First-principles data

## gas-phase ion-pair formation e⁻ + Ge(dmae)2 → Ge(dmae)⁺ + dmae⁻ + e⁻, dmae: 2-dimethylaminoethoxo
B2GP-PLYP-D3(BJ)//ωB97X-D3(BJ) results
remark: not checked against measurements
thermodynamic threshold (T = 0 K): 7.66 eV

## gas-phase dissociative electron attachment e⁻ + WCl5(OtBu) → WCl5 + OtBu⁻
ωB97M-V//ωB97X-D3(BJ) results
remark: not checked against measurements
thermodynamic threshold (T = 0 K): 1.03 eV

## the gas-phase dissociative electron attachment e⁻ + Mg(NHMe)(NEtMe) → Mg(NEtMe) + NHMe⁻
CCSD(T)//ωB97X-D3(BJ) results
remark: not checked against measurements
thermodynamic threshold (T = 0 K): 2.83 eV

## the gas-phase dissociative electron attachment e⁻ + nacnac → CH3NC(CH3)CHC(CH3)N⁻ + CH3, parent molecule: the neutral radical of the N,N'-dimethyl-2,4-pentanediiminato ligand
CCSD(T)//ωB97X-D3(BJ) results
remark: not checked against measurements
thermodynamic threshold (T = 0 K): 1.12 eV

## gas-phase dissociative electron attachment e⁻ + BCl2(hfac) → BCl2⁻ + hfac, hfac: hexafluoroacetylacetonato
PBE0-D3(BJ)//ωB97X-D3(BJ) results
remark: not checked against measurements
thermodynamic threshold (T = 0 K): 4.23 eV

## gas-phase dissociative electron attachment e⁻ + CrO2(NMe2)2 → CrO2(NMe2)⁻ + NMe2
B2GP-PLYP-D3(BJ)//ωB97X-D3(BJ) results
remark: not checked against measurements; the double hybrid and the other functionals disagree
thermodynamic threshold (T = 0 K): 2.20 eV

## gas-phase dissociative electron attachment e⁻ + VH(vinyl)3 → VH(vinyl)2⁻ (rearranged) + C2H3
B2GP-PLYP-D3(BJ)//ωB97X-D3(BJ) results
remark: not checked against measurements
thermodynamic threshold (T = 0 K): 1.35 eV

## the gas-phase dissociative ionization e⁻ + MgH(NEt2) → MgH + NEt2⁺ (rearranged) + 2 e⁻
CCSD(T)//ωB97X-D3(BJ) results
remark: not checked against measurements
thermodynamic threshold (T = 0 K): 8.28 eV